Compound & Symmetry & System & Functional & Result \\
\hline
Ge1 Si1 Te2 & R3m & - & r2SCAN & ΔH$_f$ 0.1 eV/atom \\
langbeinite-type Cs$_2$Ni$_2$Mo$_3$O$_{12}$ & - & temperature: 300 & Boltzmann equation in r2SCAN+U & r2SCAN+U average phonon linewidth-to-frequency ratio at 300 K 5.3 %; off-diagonal share of the phonon thermal conductivity at 300 K (Hubbard-corrected r2SCAN) 61 % \\
Ni6 Zn1 & R-3 & - & r2SCAN & ΔH$_f$ -0.1 eV/atom \\
Be5 Mg1 N4 & P6$_3$mc & - & HSE06 & computed smallest direct gap 5.15 eV; crystallographic density D$_x$ 2.90 g/cm^3; energy above the convex hull of competing phases 63 meV atom⁻¹ \\
Ba2 Hg1 & I4/mmm & - & PBEsol & computed bandgap 0.0 eV \\
B8 Li1 O4 Sc7 & P-3m1 & - & r2SCAN & G 124 GPa; Young's modulus E 295 GPa \\
K5 Se3 & I4/m & - & r2SCAN+rVV10 & crystallographic density D$_x$ 2.92 g/cm^3; energy above the convex hull of competing phases -11 meV atom⁻¹; atomisation energy per atom 2.85 eV/atom \\
La2NiMnO6 & P21/c & double counting: following, bands: r2scan, kelvin: 600, wavelength: 633 & r2SCAN+DMFT at 600 K with no U on the anions & absorption coefficient at a wavelength of 633 nm from dynamical mean-field theory 0.0 per μm \\